First-principles data

r²SCAN + transition-state theory with a kT/h prefactor predicts that a Si dangling bond back-bonded to three C atoms near the interface of SiO2 on the polar (0001) and (000-1) faces of 4H-SiC (0.8 Å into the 4H-SiC from interface 1, the Si face, (0001), of 4H-SiC against SiO2, total charge +1, reaction: Si-H + H on an anion → bare Si + H2) (remark: one path at one site in one model; the H2 is bound to the site; the same calculation in HSE06 missed its lab check) has a log10 of the zero-point-energy-corrected forward reaction frequency in Hz (s⁻¹) at 125 °C of 5.0, a log10 of the zero-point-energy-corrected forward reaction frequency in Hz (s⁻¹) at 400 °C of 8.5, a base-10 logarithm of the reverse rate constant (s⁻¹) including zero-point energy at 125 °C of 9.9 and a base-10 logarithm of the reverse rate constant (s⁻¹) including zero-point energy at 400 °C of 11.4.